zinc-blende AlAs [F$\bar{4}$3m, cubic], P-on-Al substitution, atoms exchanged with reservoirs of the pure elements by HSE06 hybrid DFT (remark: not checked against measurements) -> formation energy for E$_F$ in the middle of the band gap 3.00 eV, favored charge state for the Fermi level at the gap center 1 e, defect formation energy of the +2 charge state for E$_F$ at the valence band edge 1.12 eV, defect formation energy of the +1 charge state for E$_F$ at the valence band edge 1.96 eV, defect formation energy of the 0 charge state for E$_F$ at the valence band edge 3.20 eV, defect formation energy of the -1 charge state for E$_F$ at the valence band edge 5.14 eV
rutile TiO$_2$, In-on-Ti substitution, atoms exchanged with reservoirs of the pure elements by rev-vdW-DF2 with HSE06 band edges (remark: not checked against measurements) -> formation energy for E$_F$ in the middle of the band gap 5.53 eV, favored charge state for the Fermi level at the gap center -1 e
tetragonal ordered Ge$_{0.25}$Si$_{0.75}$ [P$\bar{4}$m2, tetragonal], La-on-Si substitution, ordered alloy, Wyckoff 2g, site coordination 2 Si + 2 Ge, d$_{avg}$ = 2.38 Å, all Δμ = 0 vs. the pure elements by rev-vdW-DF2 with HSE06 band edges (remark: not converged with the cell's size; not checked against measurements) -> formation energy for E$_F$ in the middle of the band gap 2.07 eV, favored charge state for the Fermi level at the gap center -1 e
2H-MoTe2 [P63/mmc], Sb on Te's site, with the pure elements as reservoirs by r2SCAN+rVV10 with HSE06 band edges (remark: not checked against measurements) -> formation energy for E$_F$ in the middle of the band gap 1.01 eV, favored charge state for the Fermi level at the gap center -1 e
wurtzite BeO [P6$_3$mc, hexagonal], B interstitial defect, atoms exchanged with reservoirs of the pure elements by r2SCAN with HSE06 band edges (remark: a lower state may be missing; not checked against measurements) -> formation energy for E$_F$ in the middle of the band gap 8.30 eV, favored charge state for the Fermi level at the gap center 1 e
cubic C [Fd$\bar{3}$m, cubic], B interstitial defect, atoms exchanged with reservoirs of the pure elements by HSE06 hybrid DFT (remark: a lower state may be missing; the guest may have taken a host atom's site; not checked against measurements) -> formation energy for E$_F$ in the middle of the band gap 10.71 eV, favored charge state for the Fermi level at the gap center -1 e, defect formation energy of the 0 charge state for E$_F$ at the valence band edge 10.81 eV, defect formation energy of the -1 charge state for E$_F$ at the valence band edge 13.36 eV, defect formation energy of the -2 charge state for E$_F$ at the valence band edge 18.34 eV
rutile SnO2 [P42/mnm], B on O's site, with the pure elements as reservoirs by r2SCAN with HSE06 band edges (remark: an unsure finite-size correction; not checked against measurements) -> formation energy for E$_F$ in the middle of the band gap 0.27 eV, favored charge state for the Fermi level at the gap center 5 e
cubic SrTiO$_3$ [Pm$\bar{3}$m, cubic], Cu-on-Ti substitution, atoms exchanged with reservoirs of the pure elements by r2SCAN with HSE06 band edges (remark: not checked against measurements) -> formation energy for E$_F$ in the middle of the band gap 9.02 eV, favored charge state for the Fermi level at the gap center -1 e
4H-SiC, F interstitial defect, atoms exchanged with reservoirs of the pure elements by r2SCAN with HSE06 band edges (remark: a lower state may be missing; not checked against measurements) -> formation energy for E$_F$ in the middle of the band gap 1.10 eV, favored charge state for the Fermi level at the gap center -1 e
monoclinic As$_2$Se$_3$, H interstitial defect, atoms exchanged with reservoirs of the pure elements by r2SCAN+rVV10 with HSE06 band edges (remark: a lower state may be missing; not checked against measurements) -> formation energy for E$_F$ in the middle of the band gap 0.77 eV, favored charge state for the Fermi level at the gap center 1 e
ZnInGaO4 [R3m], Br on O's site, on the 3a site with 1 Ga + 3 Zn neighbours at a mean 1.98 Å, with the pure elements as reservoirs by r2SCAN with HSE06 band edges (remark: not converged with the cell's size; not checked against measurements) -> formation energy for E$_F$ in the middle of the band gap 1.90 eV, favored charge state for the Fermi level at the gap center 1 e
zinc-blende GaP [F$\bar{4}$3m, cubic], W-on-Ga substitution, atoms exchanged with reservoirs of the pure elements by r2SCAN with HSE06 band edges (remark: not checked against measurements) -> formation energy for E$_F$ in the middle of the band gap 3.02 eV, favored charge state for the Fermi level at the gap center 0.00 e